Simulation summary

At the r2SCAN+rVV10 with HSE06 band edges level, F-43m AlSb(100) on P63mc CdS(10-10) shows a band offset VBM(AlSb) − VBM(CdS) of 1.87 eV and a band offset CBM(AlSb) − CBM(CdS) of 1.23 eV.